dissociative electron ionisation of an isolated AlF3(CO) molecule giving neutral AlF2(CO), F⁺ and 2 outgoing electrons by r2SCAN-D4//ωB97X-D3(BJ) (remark: not checked against measurements) → thermochemical onset at 0 K 24.07 eV
dissociative electron ionisation of an isolated PO2Cl molecule giving neutral PO2, Cl⁺ and 2 outgoing electrons by PBE0-D3(BJ)//ωB97X-D3(BJ) (remark: not checked against measurements) → thermochemical onset at 0 K 16.45 eV
dissociative electron ionisation of an isolated WCl4 molecule giving neutral WCl3, Cl⁺ and 2 outgoing electrons by ωB97M-V//ωB97X-D3(BJ) (remark: not checked against measurements) → thermochemical onset at 0 K 16.79 eV
dissociative electron ionisation of an isolated BiF4 molecule giving neutral BiF3, F⁺ and 2 outgoing electrons by B2GP-PLYP-D3(BJ)//ωB97X-D3(BJ) (remark: not checked against measurements) → thermochemical onset at 0 K 18.25 eV
gas-phase DEA channel TaF5(PH3) + e⁻ → TaF4(PH3)⁻ (as loosely bound fragments) + F by ωB97M-V//ωB97X-D3(BJ) (remark: not checked against measurements) → thermochemical onset at 0 K 4.42 eV
gas-phase dissociative electron attachment e⁻ + SiMe2Et → SiMeEt + CH3⁻ by r2SCAN-D4//ωB97X-D3(BJ) (remark: not checked against measurements) → thermochemical onset at 0 K 2.92 eV
C2H5⁻ + I dissociation channel of electron attachment to an isolated C2H5I molecule, parent molecule: iodoethane by ωB97M-V//ωB97X-D3(BJ) (remark: not checked against measurements) → thermochemical onset at 0 K 2.52 eV
the gas-phase dissociative ionization e⁻ + AcOMe → CH3OC(O)CH2 + H⁺ + 2 e⁻, parent molecule: methyl acetate by r2SCAN-D4//ωB97X-D3(BJ) → thermochemical onset at 0 K 17.56 eV
e + RhOF2 → F + RhOF+ + 2e (dissociative ionization, gas phase) by B2GP-PLYP-D3(BJ)//ωB97X-D3(BJ) (remark: not checked against measurements; spin-contaminated) → thermochemical onset at 0 K 13.86 eV
the gas-phase ion-pair formation e⁻ + Si(SH)3 → Si(SH)2⁺ + SH⁻ + e⁻ by CCSD(T)//ωB97X-D3(BJ) (remark: not checked against measurements) → thermochemical onset at 0 K 8.35 eV
the gas-phase dissociative ionization e⁻ + SiOI → SiI⁺ + O + 2 e⁻ by ωB97M-V//ωB97X-D3(BJ) (remark: not checked against measurements) → thermochemical onset at 0 K 12.70 eV
electron ionization of gaseous TiF with loss of a neutral fluorine atom to leave Ti⁺ + 2e⁻ by PBE0-D3(BJ)//ωB97X-D3(BJ) (remark: not checked against measurements) → thermochemical onset at 0 K 12.47 eV
gas-phase dissociative electron attachment e⁻ + Mo(NtBu)H → Mo(NtBu) + H⁻ by r2SCAN-D4//ωB97X-D3(BJ) (remark: not checked against measurements; a ground state's spin is unsure) → thermochemical onset at 0 K 2.69 eV
ion-pair production in the gas phase (e + CHFClI → CHFCl⁺ + I⁻ + e) by CCSD(T)//ωB97X-D3(BJ) (remark: not checked against measurements) → thermochemical onset at 0 K 7.51 eV
gas-phase ion-pair formation e⁻ + iPr-fmd → (CH3)2CHNCH⁻ + NiPr⁺ (rearranged) + e⁻, parent molecule: the neutral radical of the N,N'-diisopropylformamidinato ligand by r2SCAN-D4//ωB97X-D3(BJ) (remark: not checked against measurements) → thermochemical onset at 0 K 9.41 eV
gas-phase dissociative ionization e⁻ + SiF3(hfac) → SiF3 + hfac⁺ (rearranged) + 2 e⁻, hfac: hexafluoroacetylacetonato by B2GP-PLYP-D3(BJ)//ωB97X-D3(BJ) (remark: not checked against measurements) → thermochemical onset at 0 K 14.72 eV